Computed values

Within PBE0-D3(BJ)/SMD//B3LYP-D4 with no outer waters and a literature proton hydration energy, [Ti(OH)4(H2O)2](aq) + H2PO2⁻(aq) + H⁺(aq) ⇌ [Ti(H2PO2)(OH)3(H2O)2](aq) + H2O (ligand, in any protonation state: hypophosphite) (remark: not checked against measurements, and ωB97M-V/SMD's mean absolute error on binding constants is 8.1 log units) is found to have a decimal logarithm of the equilibrium constant K at 25 °C of 12.9.

Within DD-PBE0, an O vacancy in amorphous In-Ga-Zn oxide (In:Ga:Zn = 1:4:1) (174-atom sample no. 4) (remark: a learned potential made the glass; not checked against measurements) is found to have an EC − ε(+2/0) with each charge state at its lowest-energy site of 0.74 eV.

Within DFT (PBEsol), α-PbO2-structured TiO2 with 1 Si replacing Ti for every 8 formula units (stress-free) (remark: the same calculation in r2SCAN+rVV10 missed its lab check; these methods wrongly put other TiO2 phases below rutile; the α-PbO2-type cell's phonons weren't tested) is found to have a relative phase energy E − E(rutile) of -23.3 meV per formula unit.

Within B2GP-PLYP-D3(BJ)//ωB97X-D3(BJ), the gas-phase ion-pair formation e⁻ + Ir(iPr-amd)(CO)2 → Ir(iPr-amd)(CO)⁻ + CO⁺ + e⁻ (iPr-amd: N,N'-diisopropylacetamidinato) (remark: not checked against measurements) is found to have a thermodynamic threshold (T = 0 K) of 15.74 eV.

An O atom (bonded to 1 In and 3 Zn at 1.92 to 2.15 Å) in amorphous InGaZnO4 of low density (5.53 g/cm³) (defect-free, quenched sample 7) was studied in r2SCAN with semicore states (remark: such values missed their lab check; a learned potential made the glass), where its ¹⁷O quadrupole coupling constant (C_Q) equals -1.97 MHz.

Within HSE06 on r2SCAN geometries, an O atom (bonded to 3 In and 1 Zn; 3.00 Å from the defect) at an O vacancy holding one H (charge +1; as H on metal; the missing O was bonded to 3 In; nearest metals In at 2.0 Å, In at 2.0 Å, In at 2.2 Å, Ga at 3.5 Å and Zn at 3.7 Å) in amorphous In-Ga-Zn oxide (In:Ga:Zn = 3:1:2) (remark: such values missed their lab check; a learned potential made the glass; the sign means little, as η is near 1) is found to have a ¹⁷O quadrupole coupling constant (C_Q) of 1.73 MHz.

Within PBE0-D3(BJ), gaseous BH3(OH2) is found to have a B-H internuclear separation (center-ligand) of 1.209 Å, a B-O internuclear separation (center-ligand) of 1.691 Å, an IAO net atomic charge on the central boron atom of -0.30 e and a Bader partial charge on the B centre of 1.88 e.

A self-supporting film (orientation (110), thickness 0.42 nm) of IrAl [Pm-3m] (2 atomic layers) was studied in r2SCAN meta-GGA (remark: this method missed its lab check on elements' work functions), where its Φ equals 5.06 eV.